Simulation summary

With PBEsol, we obtain for K3BiSe4 [Cmmm] a density of 4.385 g/cm³, a mean distance to the nearest neighbour of 3.040 Å, a lattice constant a of 10.52 Å, a lattice constant b of 12.68 Å, a lattice constant c of 3.647 Å and a mean distance from the K site to its first shell of neighbours of 3.323 Å.
Calculations on ordered GaAs0.75Sb0.25 [Amm2] with r²SCAN yield a density of 5.357 g/cm³, a mean distance to the nearest neighbour of 2.477 Å, a lattice constant a of 4.099 Å, a lattice constant b of 8.192 Å, a lattice constant c of 11.55 Å and a mean distance from the Ga site to its 4 nearest neighbours of 2.507 Å.
With r²SCAN, we obtain for AlIn3S4Se2 [Cm] a density of 3.704 g/cm³, a mean distance to the nearest neighbour of 2.396 Å, a lattice constant a of 12.87 Å, a lattice constant b of 7.393 Å, a lattice constant c of 7.170 Å and a β of the conventional cell of 120.2 °.
Calculations on LiAgAl2Te2Se2 [C2] with HSE06 yield a density of 4.513 g/cm³, a mean distance to the nearest neighbour of 2.522 Å, a lattice constant a of 13.98 Å, a lattice constant b of 5.758 Å, a lattice constant c of 5.815 Å and a β of the conventional cell of 113.9 °.
With r²SCAN, we obtain for Cu2AlInSe4 [I-4] a density of 5.265 g/cm³, a mean distance to the nearest neighbour of 2.439 Å, a lattice constant a of 5.698 Å, a lattice constant c of 11.36 Å, a mean distance from In to its 4 nearest neighbours of 2.607 Å and a mean distance from Al to its 4 nearest neighbours of 2.411 Å.
With PBEsol, we obtain for FeAuNi [I4mm] a density of 13.24 g/cm³, a mean distance to the nearest neighbour of 2.519 Å, a lattice constant a of 2.689 Å, a lattice constant c of 10.80 Å and a mean distance from the Au site to its 12 nearest neighbours of 2.708 Å.
Calculations on BeZnCdTe3 [Cc] with PBEsol yield a density of 5.727 g/cm³, a mean distance to the nearest neighbour of 2.525 Å, a lattice constant a of 7.365 Å, a lattice constant b of 12.90 Å, a lattice constant c of 7.319 Å and a β of the conventional cell of 108.2 °.
With r²SCAN, we obtain for LaAgMgCd4 [P4/mmm] a density of 6.809 g/cm³, a mean distance to the nearest neighbour of 2.984 Å, a lattice constant a of 4.911 Å, a lattice constant c of 7.289 Å and a mean distance from the Cd site to its 11 nearest neighbours of 3.244 Å.